Calculated properties

HSE06 on r2SCAN+rVV10 geometries run on Pbcn-phase HfO₂ with Ba and Mo substituting 3.12% and 3.12% of the cations, respectively, fully relaxed Hf₃₀BaMoO₆₄ supercell, one special quasi-random structure (remark: not checked against measurements) finished: theoretical VBM–CBM gap (counting any defect levels) = 3.48 eV
harmonic transition-state theory on RPBE//rev-vdW-DF2 run on reaction Si2Cl6* → 2 SiCl3* on Ni-terminated δ-Ni2Si(100) (axes b < a < c) precovered with 13.4 Si per nm², surface cell area 1.05 nm² (remark: a lower path, on which other bonds change too, may exist; only an estimate, as no saddle converged) finished: log10 of the probability of reaction per surface impingement from the gas at 300 °C = -21.6
r2SCAN+rVV10 run on bare GaN(101̄0), band of the rock of CH3 bonded to Si (the highest in wavenumber of 3 such; 3 modes per cell) at the reacting site after the step SiMe3(NMe2) → SiMe3* + NMe2*, cell area 1.0 nm² (remark: not checked against measurements; the product may have lower forms) finished: IIR per cell (E ⊥ surface) = 55 km/mol
r2SCAN with HSE06 band edges run on orthorhombic YF₃, P interstitial (remark: a lower state may be missing; an unsure finite-size correction) finished: ZPL (h⁺ capture at q = +2) = 5.15 eV, reorganisation energy λ for hole capture by a centre of charge +2 = 3.45 eV, avg. phonon energy (h⁺ capture at q = +2) = 31 meV, HR factor S, lower limit (h⁺ capture, charge state +2) = 109.9, classical activation barrier to radiationless hole capture at a centre of charge +2 = 0.21 eV, PL FWHM (300 K, hole capture, initial charge +2) = 1.05 eV
RPBE//r2SCAN+rVV10 run on hydroxylated α-Al₂O₃(0001) surface bearing 15.3 bridging OH per nm², reaction O-H* + Sn(iPr)(NMe2)3 → O-Sn(iPr)(NMe2)2* + HNMe2 (first ligand exchange), 1.37 nm² supercell (remark: r2SCAN+rVV10 missed its lab check on barriers; the saddle may be that of another motion) finished: transition-state energy above the adsorbed reactants = 0.94 eV, saddle-point energy relative to the reactant asymptote = 1.60 eV, Ea,rev (from adsorbed products) = -0.26 eV
HSE06 + transition-state theory with r2SCAN prefactors run on V_O in amorphous In-Ga-Zn-O (In:Ga:Zn = 2:1:3 at. ratio), site mean (remark: a learned potential made the glass; not checked against measurements) finished: order of magnitude (log10) of the per-second rate of the vacancy's lowest-barrier move at 100 °C, charge state +2 = 4.5, order of magnitude (log10) of the per-second rate of the vacancy's lowest-barrier move at 250 °C, charge state +2 = 6.9
BEEF-vdW on rev-vdW-DF2 geometries run on pristine (111) facet of Al, ordered monolayer of the phosphonic acid C6H2F5O3P (R-PO(OH)2 → RPO3H* + ½ H2, R = pentafluorophenyl), grafting density 4.15 molecules/nm², 2 per simulation cell (remark: this kind of calculation missed its lab check; such changes were mostly too negative; a thicker slab binds a little more weakly) finished: ΔΦ = -0.13 eV
BEEF-vdW on rev-vdW-DF2 geometries run on clean NiAl(110) surface, ordered monolayer of the alkyne C14H26 (R-C≡CH → RCC* + ½ H2, R = dodecyl) (remark: not checked against measurements; a small difference, which magnifies errors) finished: grafting energy per additional molecule between grafting densities of 3.46 and 4.33 nm⁻² (negative = favourable) = -2.8 eV
r2SCAN+rVV10//rev-vdW-DF2 run on the reaction HCl* → Cl* + H* on Al-terminated Al3Ti(110) precovered with 11.4 Cl per nm², 1.4 nm² cell (remark: the same calculation in rev-vdW-DF2 missed its lab check on clean surfaces' barriers; the layer has a lower arrangement that the search missed; the surface itself rearranges; counts from the reactant's rearranged layer; the top may be too high, as its layer is in a higher form than the reactant's; may include a further rebuilding of the surface) finished: transition-state energy referenced to the vapour-phase reactant = 0.32 eV, transition-state energy relative to that on the clean surface, both referenced to the gas phase = 0.37 eV
transition-state theory on RPBE//r2SCAN+rVV10 run on amorphous Si₃N₄ functionalized with NH₂ (4.3/nm²) and NH (4.3/nm²), etch step (*N)2(*NH)SiF + HF(g) → (*N)(*NH)SiF2 + *NH (HF breaking the Si-N back bond (to *N), with a neighbouring group of the surface as the proton's relay), Si center, neighbors before reaction F (1.61 Å), N (1.70 Å), N (1.78 Å) and N (1.82 Å), scission of the 1.82 Å bond, 1.16 nm² cell (remark: r2SCAN+rVV10 missed its lab check on barriers; its edge-sharing tetrahedra may be unusually reactive; one patch of a glass that a learned potential made; one site of one small amorphous model; the surface is metastable, as it has a lower form) finished: log base 10 of the number of barrier crossings per second per open site from the gas at 25 °C and 1 Torr = -9.3, log base 10 of the number of barrier crossings per second per open site from the gas at 250 °C and 1 Torr = -4.5, log base 10 of the number of barrier crossings per second per open site from the gas at 600 °C and 1 Torr = -2.0, log₁₀ k (s⁻¹) for the step from an intermediate at 25 °C = -3.2, log₁₀ k (s⁻¹) for the step from an intermediate at 250 °C = 3.8, log₁₀ k (s⁻¹) for the step from an intermediate at 600 °C = 7.7
optB88-vdW//rev-vdW-DF2 run on SiH₃* → SiH₂* + H* on Si-terminated IrSi(011) (b < a < c) with 15.3 Si nm⁻² preadsorbed, surface cell area 1.57 nm² (remark: not checked against measurements; the surface itself rearranges; the layer is metastable) finished: reaction energy with each species adsorbed separately = -0.79 eV
DD-PBE0 on HSE06 geometries run on wurtzite AlN [P63mc], Si on Al's site next to Ti on Al's site, charge -1, spin 3/2, about C1 symmetry, nucleus: Al with 4 N at 1.89 to 1.96 Å, 2.87 Å from the atom with the most spin finished: ²⁷Al nuclear quadrupole coupling constant (NQCC) = -4.65 MHz, Voronoi spin population of the atom = 0.172 electrons
HSE06 run on 4H-SiC [P6₃mc], Al–F defect pair (Al_Si–Fᵢ), 4H polytype, charge -1, spin 1/2, on the hexagonal site of Si, about C1 symmetry, nucleus: Al with 1 F at 1.77 Å and 3 C at 1.94 to 1.99 Å, part of the defect, 2.44 Å from the atom with the most spin (remark: this charge is never the stable one) finished: ²⁷Al nuclear quadrupole coupling constant (NQCC) = 21.7 MHz, η = 0.13, Voronoi spin population of the atom = 0.048 electrons, local s-channel spin population (PAW-sphere projection) = -0.001 electrons, spin-up minus spin-down p occupation in the atom's PAW sphere = 0.012 electrons, atomic d spin population ρd (PAW sphere) = 0.008 electrons
r2SCAN on r2SCAN+rVV10 geometries run on α-cristobalite SiO₂(101) with OSiMe3 and OH coverages of 2.4 and 2.4 nm⁻², Ti atom (bonded to 4 Br, and to O of the surface) of intact adsorbed TiBr4, 0.61 nm⁻² coverage (remark: one of several forms of this termination) finished: ground-state QTAIM charge of Ti = 1.89 e
HSE06-D3(BJ)//r2SCAN+rVV10 run on fluorinated monoclinic HfO2(-111), with 18.3 F per nm², ligand transfer F* + In(CH3)3 → CH3* + InF(CH3)2, which hands CH3 to a top Hf atom (originally bonded to 5 F and 3 O), 1.31 nm² cell (remark: r2SCAN+rVV10 missed its lab check on barriers; a barrierless path may exist; a lower path may exist; the starting site has a lower form; the surface is metastable, as it has a lower form) finished: ΔE‡ relative to the adsorbed state = 0.53 eV, saddle-point energy relative to the separated reactants = -0.18 eV, Ea,rev (from the adsorbed products) = 1.00 eV
r2SCAN run on ordered In₀.₂₅Al₀.₇₅P [P4̄3m], Mn substitutional on In, ordered alloy finished: nearest-neighbour distance dNN of Mn (neighbour: P), charge +1 = 2.34 Å, off-center displacement of Mn (charge state +1) = 0.03 Å, nearest-neighbour distance dNN of Mn (neighbour: P), charge 0 = 2.38 Å, off-center displacement of Mn (charge state 0) = 0.01 Å, nearest-neighbour distance dNN of Mn (neighbour: P), charge -1 = 2.43 Å, off-center displacement of Mn (charge state -1) = 0.00 Å
r2SCAN run on GaAs [F4̄3m], Ga-site Ge impurity at the Lomer edge dislocation with As core, Burgers vector 1/2⟨110⟩, line along ⟨110⟩, glide plane (001), core structure: 5/7 ring, one defect per 16.0 Å of line (remark: this method missed its lab check in Si; includes the potential of a charged line, which depends on the cell; the crystal between the cell's cores is strongly sheared) finished: Eb to the dislocation (Eb > 0 attractive), EF − E_VBM = 0.24 eV = 0.03 eV, Eb to the dislocation (Eb > 0 attractive), EF − E_VBM = 0.37 eV = 0.03 eV
r2SCAN+rVV10 with HSE06 band edges run on ordered AlSb₀.₇₅As₀.₂₅ [P4̄3m], Li substitutional on Al, ordered alloy (remark: not converged with the cell's size; spin-orbit coupling matters here, and is left out) finished: (−/0) CTL above the VBM = 0.17 eV, (−/0) CTL below the CBM = 1.25 eV
TASK on r2SCAN geometries run on Cu-doped ZnSe (F-43m, 6.25% of Zn sites substituted, 1.4×10²¹ cm⁻³), non-SOC calculation, ordered array of neutral impurities, host at its undoped r2SCAN lattice constants (remark: not checked against measurements; its carriers are neither clearly free nor bound; the valence band edge is ill-defined) finished: average energy of the majority-spin Cu d-derived valence-band level, referenced to the valence band maximum = -0.33 eV, bottom of the majority-spin Cu d level in the valence band (above the valence band edge) = -0.60 eV, top of the Cu d level in the VB, majority spin, relative to the VBM = -0.04 eV, occupation of the Cu d state in the valence band, majority-spin channel = 100 %, share on Cu of the majority-spin Cu d level in the valence band = 37 %
PBEsol run on F diffusion along the Σ11 (113)[11̄0] symmetric tilt grain boundary in fcc Rh (remark: the same calculation in r2SCAN missed its lab check) finished: migration energy of the substitutional fluorine–rhodium vacancy complex along [11̄0] = 1.46 eV, migration energy of the substitutional fluorine–rhodium vacancy complex along [332̄] = 2.02 eV, activation energy for migration of interstitial F along [11̄0] = 0.27 eV, activation energy for migration of interstitial F along [332̄] = 0.94 eV
LDA run on polar orthorhombic (Pca21) Hf0.5Zr0.5O2 with Y on 3.12% of the cation sites and F on 1.56% of the anion sites, stress-free, one quasi-random Zr16Hf15YO63F cell, uniform polarization reversal through the tetragonal structure (remark: not checked against measurements) finished: ferroelectric switching energy barrier = 54.9 meV per formula unit, ΔE(reversed − initial), same dopant site occupancy = 4.3 meV per formula unit, spontaneous polarization Ps (half the switched charge along c) = 54.7 μC/cm2
r2SCAN+rVV10 run on (2×1)-reconstructed Si(100) surface with each dimer atom capped by a single H, band of the antisymmetric deformation of CH3 bonded to N (8 modes per cell) at the reacting site after the step Si-H* + HfCp(NMe2)3 → Si-Hf(C5H5)(NMe2)2* + HNMe2, cell area 1.2 nm² (remark: not checked against measurements; the product may have lower forms) finished: IIR per cell (E ⊥ surface) = 6.5 km/mol
PBE0-D3(BJ) on r2SCAN+rVV10 geometries run on InGaZnO₄ in the amorphous state, reaction In-O + H2 → In-H + H-O of one molecule with one In-O bond, on average for 3 bonds taken as representative (remark: barely checked against measurements; a learned potential made the glass; probably about 0.2 eV too low, to judge by coupled cluster on molecules; the search is unsure in glasses with a metal; reducing the cations instead may be far more favourable) finished: barrier height ΔE‡ relative to the infinitely separated molecule and glass = 1.61 eV
HSE06 ΔSCF run on amorphous SiO₂ capped with amorphous HfO₂, O atom (bonded to 3 Hf at 2.03 to 2.11 Å; 2.5 Å from the defect's centre; 3.4 Å into the amorphous HfO2 from the interface) at interstitial O (charge -2; 2.8 Å into the amorphous HfO2 from the interface) in a stack (remark: atoms' shifts narrowly missed their lab check; one small model of the interface; includes a wider rearrangement of the stack; atoms move off their sites) finished: XPS binding-energy shift of O 1s from the same atom's defect-free value = -0.13 eV
r2SCAN run on ScN(100) surface [Fm3̄m], 15.7 Å thick slab, relaxed (1×1) surface cell, cleaved between planes 2.25 Å apart, both surfaces terminated by Sc and N (remark: may be a surface state) finished: ionization potential (IP) of the highest occupied state = 3.69 eV
r2SCAN with a full core hole run on a-InGaO (In:Ga = 1:1), O atom (neighbours Ga at 1.89 Å (which has 5 O), Ga at 1.89 Å (4 O), In at 2.10 Å (5 O)), sample 6, generated by quenching, no defect introduced, smeared by 1 eV, energy axis anchored to the peak position measured for ZnO (remark: such values missed their lab check; a learned potential made the glass) finished: O K-edge absorption onset at a cross section of 0.25 Mb = 531.96 eV, spectral centroid Ec of the oxygen K-edge absorption in the range 528 to 548 eV = 538.59 eV, X-ray absorption peak energy Ep (O K edge, 1st of 2 peaks) = 534.6 eV, photon energy of O K-edge absorption peak 2 of 2 = 538.5 eV
HSE06-D3(BJ)//r2SCAN+rVV10 run on otherwise uncovered (2×1) Si(001) with SB steps in the rebonded configuration, reaction Cl* + H* → HCl(g) (recombinative desorption) at the two atoms of the upper terrace's last dimer (Si-Cl and Ge-H), 4.73 nm² surface cell (remark: r2SCAN+rVV10 missed its lab check on barriers; a bare dimer is flat rather than buckled in some state; a structure isn't fully relaxed; no saddle was found; other bonds change too; the steps were kept buckled, though a level form with spins is lower in some methods) finished: activation energy = 2.38 eV
harmonic transition-state theory on RPBE//rev-vdW-DF2 run on step from cyclo[C(CH₃)CH(O)CHCCH]* and O* (initial state) to cyclo[C(CH₃)CCCHCH(O)]* and OH* (final state) on the Ir(100) facet finished: log10(kf/s⁻¹) at 200 °C, per site at unit coverages = -1.5, log10(kf/s⁻¹) at 300 °C, per site at unit coverages = 1.0, log10(kf/s⁻¹) at 400 °C, per site at unit coverages = 2.8, log10 of the reverse rate constant in s⁻¹ at 300 °C, per site at unit coverages = 0.0
PBEsol on rescaled r2SCAN geometries run on NiSi [Pnma], Al_Si–Al_Si defect pair, MnP-type, supercell with 96 lattice sites, 2.72 Å apart after relaxation, sites 2.65 Å apart in the perfect lattice, 2 host neighbours in common (remark: not checked against measurements) finished: binding energy (positive for attraction) = -0.052 eV
rev-vdW-DF2 run on SiH₂CH₃ on TaSi₂(101̄2) with Si termination and an Cl precoverage of 9.2 per nm², surface cell area 1.53 nm² (remark: the surface itself rearranges; the layer rearranges into a higher form than its reference, and a lower one may exist; an adsorbed state may be short-lived; the layer has a lower arrangement that the search missed; may include a further rebuilding of the surface; the layer is metastable) finished: adsorbate net charge from Bader charge analysis = 0.40 e, ΔΦ_ads = -0.45 eV, wavenumber of the stiffest harmonic adsorbate mode = 3042 1/cm
RPBE on r2SCAN geometries run on Nb2N [P-31m], Be migration by the vacancy mechanism, on Nb's site, paired with a vacancy of Nb (remark: not checked against measurements; activation energies built on it missed their lab check) finished: activation energy for migration within the (001) plane = 2.46 eV, upper-bound activation energy for migration in three dimensions = 2.97 eV, energy of the highest solute–vacancy exchange transition state above the lowest-energy solute–vacancy pair = 2.46 eV
r2SCAN + T-matrix and Boltzmann transport run on c-BN, La substitutional on B, q = +2, without phonon-carrier scattering (remark: this method missed its lab check on dopants that give free carriers; the defect's scattering is probably a little low) finished: defect density required to reduce the lattice thermal conductivity by 10% at 300 K = 2e+18 per cm³, defect density required to reduce the lattice thermal conductivity by 50% at 300 K = 3.5e+19 per cm³